compound  space group  system  functional  net magnetization [μB/atom]
BaMnSb2  I4/mmm  -  PBE  0.0
BaFe2P2O8  P-1  -  HSEsol  0.6
MnFePtPd  P4mm  -  PBE  0.0
MoVS2Se2  P-6m2  +0.75% isotropic strain within the (0001) plane  PBE+D3(BJ)  0.1